DFT results

(0001) surface of GaN, three quarters of its topmost gallium atoms capped by NH₂ and the remainder by NH₃, after exchanging 1.0 NH₂ per square nanometer for chlorine, 1.05 nm^2 surface supercell; r2SCAN+rVV10 (remark: from a provisional projection; the polar slab has an unscreened field); mean ICOHP for Cl-Ga pairs where the added Cl binds to 1 Ga -5.13 eV; average covalent bond order ICOBI between Cl and Ga for newly added Cl bonded to 1 Ga 0.63